Simulation summary

1. Ru(C2H5)Cp(CO)2 adsorbed on Ru(10-15) precovered with 4.1 C2H5 per nm², 1.69 nm² cell: r2SCAN+rVV10//rev-vdW-DF2 (remark: the same calculation in rev-vdW-DF2 missed its lab check on clean surfaces; it binds differently on the clean surface) change in adsorption energy relative to the clean surface (positive = weaker binding) 1.52 eV
2. O2 adsorbed on Rh(211) precovered with 2.8 CH2CHCH2 per nm², 1.07 nm² cell: r2SCAN+rVV10//rev-vdW-DF2 (remark: the same calculation in rev-vdW-DF2 missed its lab check on clean surfaces; an adsorbed state may be short-lived; it may split as it lands; the slab's lower magnetic state isn't used) change in adsorption energy relative to the clean surface (positive = weaker binding) 0.29 eV
3. AlI3 on the Al/Co-terminated (110) surface of CoAl at an initial PF3 coverage of 3.3 nm⁻², 0.91 nm² cell: optB88-vdW//rev-vdW-DF2 (remark: the same calculation in rev-vdW-DF2 missed its lab check on clean surfaces; an adsorbed state may be short-lived; an adsorbate has partly split; it may split as it lands; a ligand has nearly left the adsorbed molecule) change in adsorption energy relative to the clean surface (positive = weaker binding) 1.18 eV
4. MoO2Cl2 adsorbate on the silicon-terminated (110) face of Mo3Si already covered by 17.7 additional silicon atoms per square nanometer, 1.35 nm² cell: r2SCAN+rVV10//rev-vdW-DF2 (remark: the same calculation in rev-vdW-DF2 missed its lab check on clean surfaces; the surface itself rearranges; the layer rearranges into a higher form than its reference, and a lower one may exist; an adsorbed state may be short-lived; it may split as it lands; the search may have missed a lower arrangement of the layer) change in adsorption energy relative to the clean surface (positive = weaker binding) 0.29 eV
5. chd adsorbed on Ir(111) precovered with 3.1 acac per nm², 1.61 nm² cell, acac: acetylacetonate, chd: 1,3-cyclohexadiene: rev-vdW-DF2 (remark: this method missed its lab check on clean surfaces; the layer has a lower arrangement that the search missed; the search may have missed a lower arrangement of the layer; the clean surface's cell may differ in width; it binds differently on the clean surface) change in adsorption energy relative to the clean surface (positive = weaker binding) 2.14 eV
6. Mo(CH2CHCH2)4 adsorbed on Mo(110) precovered with 2.9 CH2CHCH2 per nm², 1.75 nm² cell: RPBE//rev-vdW-DF2 (remark: the same calculation in rev-vdW-DF2 missed its lab check on clean surfaces; the layer rearranges into a higher form than its reference, and a lower one may exist; the search may have missed a lower arrangement of the layer; it binds differently on the clean surface) change in adsorption energy relative to the clean surface (positive = weaker binding) 1.47 eV
7. adsorbed TiCl4 on the silicon-terminated (111) surface of C54-phase TiSi2 already bearing 5.9 iodine adatoms per square nanometer, 1.36 nm² cell: r2SCAN+rVV10//rev-vdW-DF2 (remark: the same calculation in rev-vdW-DF2 missed its lab check on clean surfaces; the layer has a lower arrangement that the search missed; it binds differently on the clean surface) change in adsorption energy relative to the clean surface (positive = weaker binding) 0.34 eV
8. Ti(N(CH3)2) adsorbed on Al-terminated Al3Ti(110) precovered with 8.6 C per nm², 1.4 nm² cell: optB88-vdW//rev-vdW-DF2 (remark: the same calculation in rev-vdW-DF2 missed its lab check on clean surfaces; the surface itself rearranges; the layer rearranges into a lower form than its reference; the program warned about an electronic state; the layer has a lower arrangement that the search missed; may include a further rebuilding of the surface) change in adsorption energy relative to the clean surface (positive = weaker binding) -2.09 eV
9. SiHCl3 on the Co/Si-terminated (100) surface of CoSi at an initial PF3 coverage of 4.3 nm⁻², 1.17 nm² cell: rev-vdW-DF2 (remark: this method missed its lab check on clean surfaces; an adsorbed state may be short-lived; a pose with a barely broken bond is lower; it may split as it lands; it binds differently on the clean surface) change in adsorption energy relative to the clean surface (positive = weaker binding) 0.55 eV
10. SiH3SiH2 adsorbed on Si-terminated IrSi(011) (b < a < c) precovered with 8.9 Cl nm⁻², 1.57 nm² cell: rev-vdW-DF2 (remark: this method missed its lab check on clean surfaces; an adsorbate has partly split) change in adsorption energy relative to the clean surface (positive = weaker binding) 0.81 eV
11. NbF5 adsorbed on the CH3-precovered Si-terminated NbSi2(10-12) surface (6.5 CH3/nm²), 1.53 nm² cell: RPBE//rev-vdW-DF2 (remark: the same calculation in rev-vdW-DF2 missed its lab check on clean surfaces; the surface itself rearranges; an adsorbed state may be short-lived; a ligand has nearly left the adsorbed molecule; may include a further rebuilding of the surface; it binds differently on the clean surface) change in adsorption energy relative to the clean surface (positive = weaker binding) -0.55 eV
12. Al(CH3CH(CH2)CH3)3 adsorbed on Al-terminated RuAl(100) precovered with 2.5 (Cp) per nm², 1.61 nm² cell: RPBE//rev-vdW-DF2 (remark: the same calculation in rev-vdW-DF2 missed its lab check on clean surfaces; it binds differently on the clean surface) change in adsorption energy relative to the clean surface (positive = weaker binding) 0.43 eV
13. atomic I adsorbed on Ni/Si-terminated NiSi(111) precovered with 0.6 iPr-dad per nm², 1.54 nm² cell, iPr-dad: 1,4-diisopropyl-1,4-diazabutadiene: rev-vdW-DF2 (remark: this method missed its lab check on clean surfaces; the clean surface's cell may differ in width) change in adsorption energy relative to the clean surface (positive = weaker binding) -0.10 eV
14. MoBr4 on the Si-terminated tetragonal MoSi2(112) surface at an initial Cl coverage of 8.1 atoms/nm², 1.24 nm² cell: rev-vdW-DF2 (remark: this method missed its lab check on clean surfaces; the surface itself rearranges; it may split as it lands; the layer has a lower arrangement that the search missed; may include a further rebuilding of the surface; it binds differently on the clean surface) change in adsorption energy relative to the clean surface (positive = weaker binding) 2.53 eV
15. SiH3N(CH3)2 adsorbed on Si-terminated TaSi2(10-12) precovered with 7.9 CH3 per nm², 1.53 nm² cell: RPBE//rev-vdW-DF2 (remark: the same calculation in rev-vdW-DF2 missed its lab check on clean surfaces; the surface itself rearranges; an adsorbed state may be short-lived; it may split as it lands; the layer has a lower arrangement that the search missed; it binds differently on the clean surface) change in adsorption energy relative to the clean surface (positive = weaker binding) 0.69 eV